Calculated properties

formula; case; functional; remark; result
aqueous ligand substitution [AlF3(H2O)3] + F⁻ → [AlF4(H2O)2]⁻ + H2O; -; ωB97M-V/SMD//B3LYP-D4 with 12 explicit outer waters plus a DLPNO-CCSD(T) correction found without them; "the same calculation in ωB97M-V/SMD missed its lab check; the method's mean absolute error on like measurements is 2.3 log units"; log10 of the binding constant at 25 °C 4.5
ligand-exchange equilibrium [Ru(H2O)6]³⁺ + C8H4O4²⁻ ⇄ [Ru(C8H5O4)(OH)(H2O)4]⁺ + H2O in aqueous medium; ligand, in any protonation state: phthalate; ωB97M-V/SMD//B3LYP-D4 with 12 explicit outer waters; "this method missed its lab check; the method's mean absolute error on like measurements is 1.8 log units"; "log10 of the binding constant at 25 °C 8.4; standard Gibbs energy of reaction at 25 °C -48.0 kJ/mol"
formation of [Mn(HO2)2(H2O)4]⁺ from [Mn(HO2)(H2O)5]²⁺ and HO2⁻ with release of H2O in aqueous solution; ligand, in any protonation state: peroxide; r2SCAN-D4/SMD//B3LYP-D4 with no outer waters; "the same calculation in ωB97M-V/SMD missed its lab check; the method's mean absolute error on like measurements is 8.8 log units; spin-contaminated"; log10 of the binding constant at 25 °C 20.8
inner-sphere complex formation in water ([Ru(H2O)6]³⁺ + I⁻ ⇌ [RuI(H2O)5]²⁺ + H2O); -; r2SCAN-D4/SMD//B3LYP-D4 with no outer waters; "the same calculation in ωB97M-V/SMD missed its lab check; the method's mean absolute error on like measurements is 8.8 log units"; log10 of the binding constant at 25 °C 11.4
ligand substitution [Cu(H2O)6]²⁺ + C4H13N3 ⇄ [Cu(C4H13N3)(H2O)2]²⁺ + 4 H2O in aqueous medium; ligand, in any protonation state: diethylenetriamine; LC-ωPBE-D3(BJ)/SMD//B3LYP-D4 with no outer waters; "the same calculation in ωB97M-V/SMD missed its lab check; the method's mean absolute error on like measurements is 8.8 log units"; log10 of the binding constant at 25 °C 35.4
anation of [ZnF(H2O)5]⁺ by F⁻ to yield [ZnF2(H2O)4] and H2O in aqueous medium; -; DLPNO-CCSD(T)/CBS//B3LYP-D4 plus ωB97M-V/SMD solvation with no outer waters; "the same calculation in ωB97M-V/SMD missed its lab check; the method's mean absolute error on like measurements is 9.5 log units"; log10 of the binding constant at 25 °C 12.7
[Ru(C2H8N2)(H2O)4]3+ + C2H8N2 = [Ru(C2H8N2)2(H2O)2]3+ + 2 H2O (aqueous); ligand, in any protonation state: ethylenediamine; LC-ωPBE-D3(BJ)/SMD//B3LYP-D4 with no outer waters; "the same calculation in ωB97M-V/SMD missed its lab check; the method's mean absolute error on like measurements is 8.8 log units"; log10 of the binding constant at 25 °C 25.7
complexation reaction [Fe(H2O)6]³⁺ + C3H5NO2S²⁻ = [Fe(C3H5NO2S)(H2O)3]⁺ + 3 H2O in water; ligand, in any protonation state: L-cysteinate; PBE0-D3(BJ)/SMD//B3LYP-D4 with no outer waters; "the same calculation in ωB97M-V/SMD missed its lab check; the method's mean absolute error on like measurements is 8.8 log units; a ligand is largely a radical, so the oxidation state is only formal"; log10 of the binding constant at 25 °C 48.4